How well do first-principles methods describe PuGe3 (Pm-3m)?

### Density
| source | value | notes |
|---|---|---|
| experiment | 10.07 g/cm³ | AuCu3 type, X-ray |
| r²SCAN | 9.94 g/cm³ | calculated |